Simulation summary

DFT (r2SCAN) predicts that a V<sub>Ti</sub> (q = 0) center (site 1 of 2) in CrN<sub>4</sub>Ti<sub>3</sub> (space group Pmmm, orthorhombic) (32-atom supercell) has an electronic density of states near the Fermi level (within about 0.4 eV) of 0.353 states/eV per atom, a spin polarisation in the vicinity of the Fermi level of -13.94 %, a net spin magnetisation per cell of 9.359 μ_B and a largest local spin magnetic moment μ<sub>spin</sub> of 2.313 μ_B.
r2SCAN+rVV10 predicts that a v<sub>V</sub> (q = 0) center in Mn<sub>4</sub>VZr (space group F-43m, cubic) (24-atom supercell) (remark: doubtful) has an electronic density of states near the Fermi level (within about 0.4 eV) of 0.919 states/eV per atom, a spin polarisation in the vicinity of the Fermi level of -7.91 %, a net spin magnetisation per cell of 26.72 μ_B and a largest local spin magnetic moment μ<sub>spin</sub> of 2.632 μ_B.
WC predicts that Rh5Si3 (space group Pbam) has an electronic density of states near the Fermi level (within about 0.4 eV) of 0.474 states/eV per atom.
DFT (r2SCAN) gives a V<sub>La</sub> (q = 0) center in AgLa<sub>3</sub>Pd<sub>2</sub> (space group R-3c, rhombohedral) (24-atom supercell) an electronic density of states near the Fermi level (within about 0.4 eV) of 0.845 states/eV per atom.
r2SCAN-L predicts that a Ru<sub>Fe</sub> center in Fe<sub>2</sub>O<sub>9</sub>Sr<sub>3</sub>Ti (space group P-3m1, trigonal) (1 in every 6 substituted) has an electronic density of states near the Fermi level (within about 0.4 eV) of 0.270 states/eV per atom, a spin polarisation in the vicinity of the Fermi level of 15.43 %, a net spin magnetisation per cell of 21.04 μ_B and a largest local spin magnetic moment μ<sub>spin</sub> of 3.592 μ_B.
DFT (PBEsol) gives Co<sub>8</sub>Ru (space group I4/mmm, tetragonal) an electronic density of states near the Fermi level (within about 0.4 eV) of 1.455 states/eV per atom, a spin polarisation in the vicinity of the Fermi level of -25.00 % and a largest local spin magnetic moment μ<sub>spin</sub> of 1.540 μ_B.
DFT (PBEsol) predicts that Rh<sub>3</sub>Sn (space group I4/mmm, tetragonal) has an electronic density of states near the Fermi level (within about 0.4 eV) of 1.077 states/eV per atom.
DFT (r2SCAN) predicts that a Si<sub>Al</sub> (q = 0) center in Al<sub>4</sub>CaIrSi<sub>2</sub> (space group P4/mmm, tetragonal) (32-atom supercell) has an electronic density of states near the Fermi level (within about 0.4 eV) of 0.208 states/eV per atom.
DFT (r2SCAN) gives a H<sub>i</sub> (q = 0) center in AuPd<sub>2</sub>Te<sub>6</sub> (space group P-31m, trigonal) (27-atom supercell) (remark: doubtful: the cells may differ in a second way, such as a distortion that only some of them made, so their differences needn't come from the stated change) an electronic density of states near the Fermi level (within about 0.4 eV) of 0.475 states/eV per atom.
hybrid DFT (HSE06) predicts that a C<sub>i</sub> (q = 0) center in C<sub>6</sub>Ta<sub>2</sub>WZr<sub>3</sub> (space group P1, triclinic) (36-atom supercell) has an electronic density of states near the Fermi level (within about 0.4 eV) of 0.226 states/eV per atom.
DFT (PBEsol) predicts that a Zn<sub>Mo</sub> center (site 1 of 2) in MoN (space group P6<sub>3</sub>/mmc, hexagonal) (6.25% Zn-doped) has an electronic density of states near the Fermi level (within about 0.4 eV) of 0.368 states/eV per atom.
rev-vdW-DF2 predicts that Al<sub>4</sub>C<sub>4</sub>PbV<sub>7</sub> (space group Cm, monoclinic) (two widely spaced dopants) has an electronic density of states near the Fermi level (within about 0.4 eV) of 0.616 states/eV per atom.
DFT (r2SCAN) gives a V<sub>Zn</sub> (q = 0) center in BaCaGa<sub>2</sub>Zn<sub>2</sub> (space group P-3m1, trigonal) (24-atom supercell) an electronic density of states near the Fermi level (within about 0.4 eV) of 0.500 states/eV per atom.
hybrid DFT (HSE06) gives a neutral Rh-on-S antisite in PdRh2S4 (space group I41/amd) (28-atom cell) (remark: doubtful: the average over energy may be far from the value at the Fermi level itself, and can even change the other way) an electronic density of states near the Fermi level (within about 0.4 eV) of 0.458 states/eV per atom.
hybrid DFT (HSE06) gives a V<sub>Mo</sub> (q = 0) center (site 1 of 5) in Mo<sub>5</sub>N<sub>3</sub>W (space group P3m1, trigonal) (36-atom supercell) an electronic density of states near the Fermi level (within about 0.4 eV) of 0.415 states/eV per atom.
DFT (r2SCAN) predicts that a Br<sub>S</sub> center in Pd<sub>3</sub>S<sub>4</sub>Y (space group Pm-3n, cubic) (1 in every 16 substituted) has an electronic density of states near the Fermi level (within about 0.4 eV) of 0.285 states/eV per atom.